| compound | space group | method | heat of formation [eV/atom] |
|---|---|---|---|
| RaRh2Ge2 (radium rhodium germanide) | I4/mmm | r²SCAN | -0.75 |